DFT results

| crystal | symmetry | method | result |
|---|---|---|---|
| TaCuF6 | No. 12 | r2SCAN+rVV10 | energy above the hull (EAH) 91 meV per atom; cohesive energy per atom 5.11 eV atom⁻¹; ρ_calc 5.54 g/cm3; E_form (SOC) -2.887 eV atom⁻¹ |
| C8H7NO2 | No. 4 | r2SCAN+rVV10 | energy above the hull (EAH) 213 meV per atom; cohesive energy per atom 5.15 eV atom⁻¹; ρ_calc 1.51 g/cm3 |